We ran SevenNet-l3i5 (machine-learned potential) on O(i)^0 in CaZnAl (C2/m) (36 atoms per supercell, pure elements as reference) and found that its defect formation energy is -3.7 eV. We ran r2SCAN on In(Ga)^0 (site 2 of 3) in InGa5P6 (Pmm2) (24 atoms per supercell, pure elements as reference) and found that its defect formation energy is 0.5 eV. When Sn(Rh)^0 (10-fold site) in HfRhSn (P-62c) (36 atoms per supercell, pure elements as reference) is calculated with r2SCAN, the defect formation energy is 2.9 eV. We ran PBEsol on V(C)^0 in dolomite-type CaCoC2O6 (40 atoms per supercell, pure elements as reference) and found that its defect formation energy is 4.6 eV. When a neutral S interstitial in Cd4SSe3 (Amm2) (32-atom cell, from the pure elements) is calculated with r2SCAN, the defect formation energy is 1.2 eV. We ran PET-MAD-S 1.6 (machine-learned potential) on V(F)^0 (next to 1 Ag, 1 Bi and 1 Sr) in SrAg2BiF8 (P-1) (36 atoms per supercell, pure elements as reference) (remark: doubtful) and found that its defect formation energy is 1.8 eV. When V(Te)^0 in CoGeTe (Pbca) (24 atoms per supercell, pure elements as reference) is calculated with HSE06 (remark: doubtful: it includes the strain energy of another functional's geometry), the defect formation energy is 3.4 eV. We ran PET-OMAD-S (machine-learned potential) on a neutral Si vacancy (next to 1 Ge and 3 Sn) in SnGeSi3 (C2/m) (30-atom cell, from the pure elements) and found that its defect formation energy is 0.9 eV.